{"compound": "strontium hexafluorotitanate (SrTiF₆)", "space_group": "R-3m", "system": "-1.5% biaxial strain in the (0001) plane", "method": "DFT-PBEsol", "remark": "without LO-TO splitting", "highest zone-center phonon frequency [cm⁻¹]": 628}
{"compound": "magnesium metasilicate (MgSiO₃)", "space_group": "C2/m", "method": "DFT-HSE06", "calculated band gap [eV]": 6.58, "expt.": "MgSiO3 (enstatite, Pbca): band gap 8.8 eV (300 K, normal-incidence specular reflectance)"}